Calculated properties

product complex (PC) for Si(NH<sub>2</sub>)<sub>3</sub>(OCH<sub>3</sub>) + NH<sub>3</sub> → Si(NH<sub>2</sub>)<sub>4</sub> + CH<sub>3</sub>OH (protolysis, gas phase), calculated as a singlet | ωB97X-D3(BJ) | separation of the hydrogen and oxygen atoms between which the reaction forms a bond 0.98 angstrom | H-O MBO (bond formed on reaction) 0.94